First-principles data

With PBEsol, we obtain for YLuGe2O7 (C2) an effective mass of electrons of 0.42 m0.